Simulation summary

The (100) surface plane of BaTe₄Y₂ (space group Pnma, no. 62) was studied in r2SCAN, where its surface energy γ equals 0.42 J/m^2.
AgGe₄Mn₅ (space group P3̄, no. 147) was studied in r2SCAN (remark: the magnetic order is undecided), where its largest site-resolved magnetic moment equals 3.48 μ_B, its magnetisation μ_0M equals 1.18 T, its magnitude of the spin polarisation of the Fermi-level density of states equals 7 % and its energy advantage of parallel spin alignment over the best alternative arrangement equals 0.0 meV per magnetic atom.